DFT results

ωB97M-V/C-PCM//B3LYP-D4 run on aqueous oxidation of the Si-Si bond of SiH3-SiH3 (a cluster model of silicon) by H2O2 with HCl, nonconcerted oxidation, 3 additional explicit H₂O, 1 M preformed etchant complex (remark: this method missed its lab check; the change with temperature is unreliable; the vibrations don't confirm a saddle) finished: log10 of the reaction rate per bond in 1/s from the Eyring equation at 80 °C with the preassociated etchant complex at 1 M = -9.9
PBE0-D3(BJ)/SMD//B3LYP-D4 run on the aqueous cleavage of the Ge-Ge bond of Ge(OH)2F-GeH3 (a cluster model of germanium) by water, 3 further explicit waters, in pure water, associative path (remark: this method missed its lab check; the change with temperature is unreliable; ωB97M-V's barriers for Ge and SiGe are far above those from measured etch rates) finished: base-10 logarithm of the per-bond Eyring rate (s⁻¹) in neat water at 80 °C = -11.5, base-10 logarithm of the per-bond Eyring rate (s⁻¹) in neat water at 160 °C = -8.6
LC-ωPBE-D3(BJ)/SMD//B3LYP-D4 run on wet-etch step in which aqueous OH⁻ breaks the In-P bond of the InP cluster model In(OH)₂(H₂O)-PH₂, 1 explicit waters beyond the reactants, c(etchant) = 1 mol/L, hydrolysis (remark: this method missed its lab check; the change with temperature is unreliable; the metal has fewer neighbors than in many solids, so may react far more easily than its film; the metal may hold too few waters; with so few waters the barrier may be far off; ωB97M-V's barriers on metals are below measured ones) finished: log10 of the Eyring rate constant per bond (s⁻¹) at 80 °C and 1 M etchant = -3.0
LC-ωPBE-D3(BJ)/SMD//B3LYP-D4 run on aqueous-phase scission of the Si-O linkage by F⁻ in the Si(CH₃)(OH)₂-OSiH₃ cluster representing a low-κ organosilicate dielectric, explicit solvation by 4 further H2O, 1 mol dm⁻³ etchant, by an associative mechanism (remark: this method missed its lab check; the change with temperature is unreliable) finished: log10 of the Eyring rate constant per bond (s⁻¹) at 80 °C and 1 M etchant = 0.7